DFT results

Calculations on a neutral Pt vacancy (site 1 of 5) in Pt5SSe8Te in P3m1 (45-atom cell) with optB88-vdW yield a D(E) averaged from about 0.4 eV below to about 0.4 eV above EF of 0.310 states/eV per atom.
Calculations on Na substituting for Sn in A15 Mo3Sn in Pm-3n (1 in 8) with r2SCAN+SOC yield a D(E) averaged from about 0.4 eV below to about 0.4 eV above EF of 0.538 states/eV per atom.
Calculations on substitutional I on the Te site (I_Te) in tin ditelluride (SnTe2) in Pa-3 (1 of 16 replaced) with optPBE-vdW (remark: doubtful: the average over energy may be far from the value at the Fermi level itself, and can even change the other way) yield a D(E) averaged from about 0.4 eV below to about 0.4 eV above EF of 0.266 states/eV per atom.
Calculations on substitutional As on the Ru site (As_Ru) in Ru2Al3 in I4/mmm (1 of 10 replaced) with r²SCAN yield a D(E) averaged from about 0.4 eV below to about 0.4 eV above EF of 0.298 states/eV per atom.
With HSEsol, we obtain for substitutional Pd on the Ir site (Pd_Ir) in CrIr in P-6m2 (1 of 18 replaced) a D(E) averaged from about 0.4 eV below to about 0.4 eV above EF of 0.669 states/eV per atom.
Calculations on Pd3Au2In2Sn in R3m with PBEsol yield a D(E) averaged from about 0.4 eV below to about 0.4 eV above EF of 0.369 states/eV per atom.
With PBEsol, we obtain for substitutional Cl on the S site (Cl_S) in rock salt lutetium monosulfide in Fm-3m (with 6.25% chlorine) (remark: doubtful: the k-mesh, or the interpolation on it, may be too coarse) a D(E) averaged from about 0.4 eV below to about 0.4 eV above EF of 0.434 states/eV per atom.
Calculations on substitutional As on the Si site (As_Si) (site 2 of 2) in LaThPt4Si4 in C2/m (1 of 12 replaced) with PBEsol yield a D(E) averaged from about 0.4 eV below to about 0.4 eV above EF of 0.421 states/eV per atom.